cubic Rh (space group Fm-3m), Br bound to a monovacancy, equilibrated vacancies, P_Br2 = 1 bar, provided no compound phase forms / RPBE on rescaled r2SCAN geometries (remark: not checked against measurements) / log10 of the solubility in Br atoms per host atom (100 °C): -45.8 / log10 of the solubility in Br atoms per host atom (400 °C): -26.9 / log10 of the solubility in Br atoms per host atom (800 °C): -18.2
cubic W (space group Im-3m), Br_i defect, Br2 partial pressure of 1 bar, provided no compound precipitates / RPBE on rescaled r2SCAN geometries (remark: not checked against measurements; the small cell strains the interstitial, raising its energy) / log10 of the solubility in Br atoms per host atom (100 °C): -155.2 / log10 of the solubility in Br atoms per host atom (400 °C): -87.9 / log10 of the solubility in Br atoms per host atom (800 °C): -56.6
cubic Ir (space group Fm-3m), Br bound to a monovacancy, equilibrated vacancies, P_Br2 = 1 bar, provided no compound phase forms / r2SCAN+rVV10 on rescaled r2SCAN geometries (remark: not checked against measurements) / log10 of the solubility in Br atoms per host atom (100 °C): -67.1 / log10 of the solubility in Br atoms per host atom (400 °C): -38.6 / log10 of the solubility in Br atoms per host atom (800 °C): -25.4
CuAl2 (space group I4/mcm), interstitial Br, under 1 bar of Br2, if no compound forms / r2SCAN+rVV10 on rescaled r2SCAN geometries (remark: not checked against measurements; the small cell strains the interstitial, raising its energy) / log10 of the solubility in Br atoms per host atom (100 °C): -38.3 / log10 of the solubility in Br atoms per host atom (400 °C): -23.5 / log10 of the solubility in Br atoms per host atom (800 °C): -16.6